According to PBEsol, Zr5Pt (space group Cmmm) has an average volume per atom of 20.5 Å³ per atom.
According to HSE06, a (11-20)-oriented surface of TiTaAlN (space group P-6m2) (7.5 Å film) (remark: doubtful: it includes the strain energy of another functional's geometry) has an E_surf of 2.41 J/m2.
At the PBEsol level, ruthenium replacing iron (Ru_Fe) in Sc2FeC2 (space group C2/m) (1 in 6) shows a lattice parameter a of 10.17 Å, a length of lattice vector b of 4.609 Å, a c of 6.216 Å, an average nearest-neighbor distance at the 3-coordinate dopant site of 1.957 Å and a volumetric strain based on volume per atom of 1.088 %.
According to PBEsol, ordered Sn0.4Ge0.6Se0.2Te0.8 (space group R3m) has an E_f of -0.20 eV/atom.
According to optPBE-vdW, a neutral gallium self-interstitial (Ga_i) in La2PtZn3Ga4 (space group P-4m2) (30-atom cell) has a N(E) within ~0.4 eV of EF of 0.366 states/eV per atom.
At the r²SCAN+SOC level, C15 LuRh2 shows a N(E) within ~0.4 eV of EF of 0.679 states/eV per atom.
At the SOGGA level, a (11-20)-oriented surface of Sn2Si7C (space group R3m) (7.7 Å film) (remark: doubtful: it includes the strain energy of another functional's geometry) shows an E_surf of 1.27 J/m2.
At the HISS level, HfSbTe (space group C2/m) shows a N(E) within ~0.4 eV of EF of 0.175 states/eV per atom.
According to PBEsol, a (110)-oriented surface of CeN (space group Fm-3m) (5.3 Å film) (remark: doubtful: two programs disagree under PBEsol) has a N(E) within ~0.2 eV of EF of 2.741 states/eV per atom.
At the MACE-MPA-0 (machine-learned potential) level, cadmium replacing manganese (Cd_Mn) (next to 6 Co and 2 Mn) in Mn4Co3 (space group R-3) (1 in 16) shows a substitution energy of 1.57 eV.
At the BEEF-vdW level, indium replacing zinc (In_Zn) in HfPd9Zn2 (space group P4/mmm) (1 in 4) shows a N(E) within ~0.4 eV of EF of 0.777 states/eV per atom.
According to DSH, iron replacing iridium (Fe_Ir) in half-Heusler ZrIrAs (space group F-43m) (1 in 8) has a calculated maximum bandgap in the neighbourhood of the Fermi energy of 0.314 eV, a calculated highest occupied to lowest unoccupied eigenvalue gap of 0.000 eV, a total spin magnetic moment of the cell of 1 μ_B and a maximum local spin moment of 2.898 μ_B.
At the rMS-RPBEl level, a (100)-oriented surface of TaPd3 (space group Pmmn) (9.1 Å film) shows a N(E) within ~0.2 eV of EF of 0.687 states/eV per atom.
At the r2SCAN level, neutral potassium on the indium site (K_In) in K2NaInAs2 (space group C2/c) (24-atom cell) (remark: doubtful: the moment doesn't fit the electron count, so bands are partly filled on this k-mesh) shows a total spin magnetic moment of the cell of 1.69 μ_B and a maximum local spin moment of 0.273 μ_B.
At the HSE06 level, a (10-10)-oriented surface of Nb4V2C3 (space group P31m) (18.2 Å film) shows a N(E) within ~0.2 eV of EF of 0.362 states/eV per atom.
At the HSE06 level, Y5SbBi4 (space group I4/m) shows a calculated band gap of 0.00 eV.